Crystal, Symmetry, System, Method, Remark, Result
MoZrSe4, P-6m2, +1% biaxial strain in the (0001) plane, rev-vdW-DF2, -, lowest q = 0 optical phonon frequency ν_opt (minus sign if imaginary) 20.14 1/cm
orthorhombic hafnium titanium nitride (HfTi3N4), "Cmmm, No. 65", +1.5% shear strain between [100] and [010], DFT (PBEsol), -, density of states within about 0.2 eV of the Fermi energy 0.399 states/eV per atom; energy difference ΔE with respect to the unstrained lattice 1.105 meV per atom; shear component of the stress tensor 2.354 GPa
rhombohedral RuCo3 intermetallic, "R-3m, No. 166", -, LAK, -, density of states within about 0.2 eV of the Fermi energy 0.685 states/eV per atom; Fermi velocity averaged over the Fermi surface 4.487 10⁵ m/s; spin polarization around the Fermi energy -26.48 %; largest single-site spin moment (m_max) 1.989 μB
ZrSSe, -, atomically thin sheet, r2SCAN meta-GGA, doubtful, EA 5.08 eV
SnSiC2, P3m1, on the lattice of PbSiC2, GW (G₀W₀@PBE), -, calculated Eg 1.63 eV
cubic lithium bismuth oxide (Li5BiO), "F-43m, No. 216", at 8 GPa, PBE+D3(BJ)+SOC, -, atomic volume 13.5 Å3/atom
tetragonal cesium manganese zinc oxide (Cs2Mn4Zn2O7), "P42/mnm, No. 136", -, PBE+U, -, net magnetization 0.00 Bohr magnetons per atom
K2Na2PBr, P4mm, -, DFT-LDA, -, Hill-averaged shear modulus GH 9.67 GPa; modulus of elasticity (Hill average) 25.15 GPa; elastic stiffness c11 43.06 GPa; elastic stiffness c12 3.39 GPa; elastic stiffness c13 16.58 GPa
orthorhombic Fe2CoPt2Cu3 intermetallic, "Pmm2, No. 25", -, PET-OMat-S (machine-learned potential), -, K0 171 GPa
Hf2ZrNbO8, Pmm2, "+2.4% uniaxial strain along [001], other dimensions held", DFT (PBEsol), doubtful, density of states within about 0.4 eV of the Fermi energy 0.260 states/eV per atom
orthorhombic titanium zirconium tantalum silicide (TiZr2Ta5Si4), "Cmm2, No. 35", -, r2SCAN meta-GGA, -, lattice parameter along the a axis 5.104 angstrom; unit-cell parameter b 8.953 angstrom; c 8.758 angstrom; D_calc 10.35 g/cm³; mean nearest-neighbor separation 2.631 angstrom; minimum first-shell coordination distance d_min of Si 2.552 angstrom
tetragonal cadmium zinc selenide (CdZnSe2), "P-4m2, No. 115", -, PET-MAD-S 1.6 (machine-learned potential), -, Hill-averaged shear modulus GH 21.39 GPa; modulus of elasticity (Hill average) 56.68 GPa; elastic stiffness c11 86.81 GPa; elastic stiffness c12 27.33 GPa; elastic stiffness c13 45.94 GPa; elastic stiffness c33 74.61 GPa
tetragonal silver mercury oxide (Ag2HgO2), "I4/mmm, No. 139", -, DFT (PBE), without LO-TO splitting, highest-frequency Γ mode without LO–TO splitting 465 1/cm
monoclinic SnBr4 (tin(IV) bromide), "P21/c, No. 14", -, DFT-LDA, -, calculated Eg 2.29 eV
orthorhombic vanadium titanium silicide (VTiSi2), "Pmmm, No. 47", -, DFT (PBE), -, atomic volume 13.8 Å3/atom
HgCd3S3Se, P3m1, -, r2SCAN meta-GGA, -, K0 58 GPa
trigonal hafnium zirconium molybdenum nitride (HfZrMo4N6), "P312, No. 149", +0.5% biaxial strain in the (0001) plane, r2SCAN meta-GGA, -, atomic volume 10.7 Å3/atom
hexagonal Sc2Co2N3Cl3, "P-6m2, No. 187", -, r2SCAN meta-GGA, not the ground state; doubtful: it includes the strain energy of another functional's geometry, E_form -0.81 eV/atom
trigonal WMoSe3Te, "P3m1, No. 156", +2% biaxial strain in the (0001) plane, PBE+D3(BJ), -, atomic volume 21.4 Å3/atom
tetragonal Ti2PtZn intermetallic, "P4/mmm, No. 123", -, MACE-MPA-0 (machine-learned potential), -, atomic volume 15.7 Å3/atom
hexagonal PbBi5 intermetallic, "P-62m, No. 189", at 1.5 GPa, DFT (PBEsol), doubtful, density of states within about 0.2 eV of the Fermi energy 0.547 states/eV per atom
orthorhombic hafnium vanadium oxide (HfVO4), "Pmc21, No. 26", +0.5% uniaxial strain along [001], DFT (PBE), -, density of states within about 0.4 eV of the Fermi energy 0.191 states/eV per atom; spin polarization around the Fermi energy 82.98 %; largest single-site spin moment (m_max) 1.130 μB
orthorhombic hafnium titanium nitride (HfTiN), "Cmmm, No. 65", -, DFT (PBEsol), -, largest N–ligand distance in the first coordination shell 2.207 angstrom
cubic TiWCo4 intermetallic, "F-43m, No. 216", "+2.25% biaxial strain in the (111) plane, other dimensions held", DFT (PBE), -, net magnetization 0.33 Bohr magnetons per atom